DFT results

The reaction Si-N + HF → Si-F + H-N of one molecule with one Si-N bond in amorphous Si4O5N2 (at one 1.84 Å bond picked for a low product, with the attacked Si bonded to 3 O and 1 N, and the leaving N to 3 Si at angles of 110° and 142° to the bond) was studied in transition-state theory on r2SCAN+rVV10 (remark: not checked against measurements; a learned potential made the glass; rough, as the saddle's unstable mode wasn't resolved; no tunnelling or back reaction), where its log10(A/s⁻¹) at 900 °C (ZPE term included in A) equals 13.0.

Within transition-state theory on r2SCAN+rVV10, the reaction Si-Si + HF → Si-F + H-Si of one molecule with one Si-Si bond in amorphous SiO_x network with stoichiometry x = 1.5 (represented by Si44O66) (attack at Si bearing 2 O and 2 Si, leaving Si bearing 2 O and 2 Si at 101°, 111° and 122° to the reacting bond, one 2.33 Å bond chosen for low transition-state energy) (remark: not checked against measurements; the glass is a bond-switching model; the highest of 2 saddles; no tunnelling or back reaction) is found to have a log10(A/s⁻¹) at 25 °C (ZPE term included in A) of 14.3, a log10 of the first-order rate constant in s⁻¹ at 400 °C for a molecule adjacent to the bond of 5.8, a reaction rate per bond at 400 °C in equilibrium with a gas reservoir at 1 bar (log10 of the value in s⁻¹) of 2.3, a log10(A/s⁻¹) at 400 °C (ZPE term included in A) of 13.1, a log10 of the first-order rate constant in s⁻¹ at 900 °C for a molecule adjacent to the bond of 8.5 and a reaction rate per bond at 900 °C in equilibrium with a gas reservoir at 1 bar (log10 of the value in s⁻¹) of 4.0.

The reaction Si-H + HF → Si-F + H2 of one molecule with one Si-H bond in amorphous silicon nitride with 20 at.% incorporated H (SiN:H, simulated as Si44N62H26) (one typical 1.47 Å bond, first coordination shell of the target Si: 1 × H at 1.47 Å and 3 × N at 1.72, 1.75, 1.85 Å, leaving H 1-fold coordinated by Si) was studied in transition-state theory on r2SCAN+rVV10 (remark: not checked against measurements; the glass is a bond-switching model; other bonds change too; no tunnelling or back reaction), where its log10(A/s⁻¹) at 900 °C (ZPE term included in A) equals 13.6.

The reaction Si-C + H2O → Si-OH + H-C of one molecule with one Si-C bond in H-free amorphous silicon oxycarbide with 9 at.% C (Si42C10O64 model) (one typical bond, r(Si–C) = 1.89 Å, CN(attacked Si) = 2 O + 2 C, CN(leaving C) = 4 Si, θ at C = 84°, 103°, 112° relative to the bond) was studied in transition-state theory on r2SCAN+rVV10 (remark: not checked against measurements; the glass is a bond-switching model; no tunnelling or back reaction), where its log10(A/s⁻¹) at 25 °C (ZPE term included in A) equals 14.3, its log10 of the first-order rate constant in s⁻¹ at 400 °C for a molecule adjacent to the bond equals -5.0, its reaction rate per bond at 400 °C in equilibrium with a gas reservoir at 1 bar (log10 of the value in s⁻¹) equals -13.6, its log10(A/s⁻¹) at 400 °C (ZPE term included in A) equals 13.1, its log10 of the first-order rate constant in s⁻¹ at 900 °C for a molecule adjacent to the bond equals 2.3 and its reaction rate per bond at 900 °C in equilibrium with a gas reservoir at 1 bar (log10 of the value in s⁻¹) equals -5.9.

Within transition-state theory on r2SCAN+rVV10, the reaction Si-O + HBr → Si-Br + H-O of one molecule with one Si-O bond in organosilicate glass (SiCOH) with two methyl groups to three Si (modelled as Si27C18O45H54) (at one 1.62 Å bond picked as typical, with the attacked Si bonded to 4 O, and the leaving O to 2 Si at an angle of 139° to the bond) (remark: not checked against measurements; the glass is a bond-switching model; rough, as the saddle's unstable mode wasn't resolved; no tunnelling or back reaction) is found to have a log10(A/s⁻¹) at 25 °C (ZPE term included in A) of 10.9, a log10 of the first-order rate constant in s⁻¹ at 400 °C for a molecule adjacent to the bond of -0.3, a reaction rate per bond at 400 °C in equilibrium with a gas reservoir at 1 bar (log10 of the value in s⁻¹) of -4.9, a log10(A/s⁻¹) at 400 °C (ZPE term included in A) of 11.4, a log10 of the first-order rate constant in s⁻¹ at 900 °C for a molecule adjacent to the bond of 4.8 and a reaction rate per bond at 900 °C in equilibrium with a gas reservoir at 1 bar (log10 of the value in s⁻¹) of -0.6.

The reaction Si-F + NH3 → Si-NH2 + HF of one molecule with one Si-F bond in fluorosilicate glass (SiOF) with 7 atomic percent fluorine (model composition Si36F8O68) (at one 1.58 Å bond picked for a low transition state, with the attacked Si bonded to F at 1.58, O at 1.60, O at 1.61 and O at 1.62 Å, and the leaving F to Si at 1.58 Å, the 2nd of 2 such) was studied in transition-state theory on r2SCAN+rVV10 (remark: not checked against measurements; the glass is a bond-switching model; other bonds change too; the highest of 2 saddles; rough, as the saddle's unstable mode wasn't resolved; no tunnelling or back reaction), where its log10(A/s⁻¹) at 900 °C (ZPE term included in A) equals 12.9.

The reaction Si-C + CH3OH → Si-OCH3 + H-C of one molecule with one Si-C bond in hydrogenated amorphous silicon carbonitride (SiCN:H) with 39% H (modelled as Si36N22C28H54) (at one 1.9 Å bond picked as typical, with the attacked Si bonded to 1 N and 3 C, and the leaving C to 1 H and 3 Si at angles of 104°, 110° and 121° to the bond) was studied in transition-state theory on r2SCAN+rVV10 (remark: not checked against measurements; the glass is a bond-switching model; no tunnelling or back reaction), where its log10(A/s⁻¹) at 900 °C (ZPE term included in A) equals 11.0.

The reaction Se-Se + HF → Se-F + H-Se of one molecule with one Se-Se bond in GeSe2 with an amorphous structure (at one 2.36 Å bond picked as typical, with the attacked Se bonded to 1 Se and 1 Ge, and the leaving Se to 1 Ge and 1 Se at an angle of 98° to the bond) was studied in transition-state theory on r2SCAN+rVV10 (remark: not checked against measurements; a learned potential made the glass; the attacked bond doesn't fully break; a higher saddle may lie on the way; no tunnelling or back reaction), where its log10(A/s⁻¹) at 900 °C (ZPE term included in A) equals 12.1.

Within transition-state theory on r2SCAN+rVV10, the reaction Si-CH3 + HF → Si-F + CH4 of one molecule with one Si-CH3 bond in organosilicate glass (SiCOH) with one methyl group to three Si (modelled as Si30C10O55H30) (at one 1.83 Å bond picked as typical, with the attacked Si bonded to 3 O and 1 C, and the leaving C to 3 H and 1 Si at angles of 110°, 110° and 112° to the bond) (remark: not checked against measurements; the glass is a bond-switching model; no tunnelling or back reaction) is found to have a log10(A/s⁻¹) at 900 °C (ZPE term included in A) of 12.3.

Within transition-state theory on r2SCAN+rVV10, the reaction Si-O + NH3 → Si-NH2 + H-O of one molecule with one Si-O bond in glassy phosphosilicate network of composition Si32P4O74 with 0.125 P atoms per Si (attack on Si bonded to 4 O, cleaving one typical 1.61 Å bond to O that bridges 2 Si at 156°) (remark: not checked against measurements; the glass is a bond-switching model; rough, as the saddle's unstable mode wasn't resolved; the attacked bond doesn't fully break; a higher saddle may lie on the way; no tunnelling or back reaction) is found to have a log10(A/s⁻¹) at 900 °C (ZPE term included in A) of 11.7.

Within transition-state theory on r2SCAN+rVV10, the reaction S-S + HF → S-F + H-S of one molecule with one S-S bond in amorphous GeS2 (at one 2.06 Å bond picked for a low transition state, with the attacked S bonded to 2 S, and the leaving S to 1 S and 1 Ge at an angle of 96° to the bond) (remark: not checked against measurements; a learned potential made the glass; other bonds change too; no tunnelling or back reaction) is found to have a log10(A/s⁻¹) at 25 °C (ZPE term included in A) of 12.4, a log10 of the first-order rate constant in s⁻¹ at 400 °C for a molecule adjacent to the bond of -4.4, a reaction rate per bond at 400 °C in equilibrium with a gas reservoir at 1 bar (log10 of the value in s⁻¹) of -8.0, a log10(A/s⁻¹) at 400 °C (ZPE term included in A) of 11.8, a log10 of the first-order rate constant in s⁻¹ at 900 °C for a molecule adjacent to the bond of 2.3 and a reaction rate per bond at 900 °C in equilibrium with a gas reservoir at 1 bar (log10 of the value in s⁻¹) of -2.1.

Within transition-state theory on r2SCAN+rVV10, the reaction Si-H + H2O → Si-OH + H2 of one molecule with one Si-H bond in amorphous SiC:H with a hydrogen content of 42 at.% (simulation cell Si40C44H60) (one 1.49 Å bond selected for low TS energy, d(Si–H) = 1.49 Å and d(Si–C) = 1.86, 1.90, 1.92 Å at the attacked Si, leaving H bonded to 1 Si) (remark: not checked against measurements; the glass is a bond-switching model; no tunnelling or back reaction) is found to have a log10(A/s⁻¹) at 900 °C (ZPE term included in A) of 11.6.

The reaction Si-C + NH3 → Si-NH2 + H-C of one molecule with one Si-C bond in a-SiBCN (8 at.% H, Si28B24N54C8H10 supercell) (single typical site: bond length 1.88 Å, Si under attack with 3 N and 1 C neighbors, departing C with 1 B and 3 Si neighbors and angles to the bond of 77°, 99° and 115°) was studied in transition-state theory on r2SCAN+rVV10 (remark: not checked against measurements; the glass is a bond-switching model; other bonds change too; the highest of 2 saddles; the H passes by way of another atom; includes the molecule's move from another atom, where it may react more easily; a higher saddle may lie on the way; the search may have missed a lower form; no tunnelling or back reaction), where its log10(A/s⁻¹) at 25 °C (ZPE term included in A) equals 15.5, its log10(A/s⁻¹) at 400 °C (ZPE term included in A) equals 14.2 and its log10(A/s⁻¹) at 900 °C (ZPE term included in A) equals 13.8.

The reaction Si-O + HF → Si-F + H-O of one molecule with one Si-O bond in a-SiOCN (11 at.% H, Si40O40N18C10H14 supercell) (at a representative 1.63 Å Si–O bond, attacked Si coordinated by 2 O, 1 N and 1 C, leaving O by 2 Si, Si–O–Si angle 126°) was studied in transition-state theory on r2SCAN+rVV10 (remark: not checked against measurements; the glass is a bond-switching model; the attacked bond doesn't fully break; no tunnelling or back reaction), where its log10(A/s⁻¹) at 900 °C (ZPE term included in A) equals 12.4.

The reaction Si-O + HF → Si-F + H-O of one molecule with one Si-O bond in Si2N2O with an amorphous structure (scission of one 1.63 Å bond chosen for its low-lying transition state, with 3 O and 1 N around the attacked silicon and 2 Si subtending 120° at the leaving oxygen) was studied in transition-state theory on r2SCAN+rVV10 (remark: not checked against measurements; a learned potential made the glass; the attacked bond doesn't fully break; no tunnelling or back reaction), where its log10(A/s⁻¹) at 25 °C (ZPE term included in A) equals 13.6, its log10 of the first-order rate constant in s⁻¹ at 400 °C for a molecule adjacent to the bond equals 8.2, its reaction rate per bond at 400 °C in equilibrium with a gas reservoir at 1 bar (log10 of the value in s⁻¹) equals 5.6, its log10(A/s⁻¹) at 400 °C (ZPE term included in A) equals 12.9, its log10 of the first-order rate constant in s⁻¹ at 900 °C for a molecule adjacent to the bond equals 9.9 and its reaction rate per bond at 900 °C in equilibrium with a gas reservoir at 1 bar (log10 of the value in s⁻¹) equals 5.7.

The reaction Si-O + H2O → Si-OH + H-O of one molecule with one Si-O bond in amorphous SiOₓ with x = 1.75 (modelled as Si40O70) (at one 1.64 Å bond picked for a low transition state and for a low product, with the attacked Si bonded to 3 O and 1 Si, and the leaving O to 2 Si at an angle of 139° to the bond) was studied in transition-state theory on r2SCAN+rVV10 (remark: not checked against measurements; the glass is a bond-switching model; no tunnelling or back reaction), where its log10(A/s⁻¹) at 25 °C (ZPE term included in A) equals 12.7, its log10 of the first-order rate constant in s⁻¹ at 400 °C for a molecule adjacent to the bond equals 5.5, its reaction rate per bond at 400 °C in equilibrium with a gas reservoir at 1 bar (log10 of the value in s⁻¹) equals 2.0, its log10(A/s⁻¹) at 400 °C (ZPE term included in A) equals 11.8, its log10 of the first-order rate constant in s⁻¹ at 900 °C for a molecule adjacent to the bond equals 7.9 and its reaction rate per bond at 900 °C in equilibrium with a gas reservoir at 1 bar (log10 of the value in s⁻¹) equals 3.4.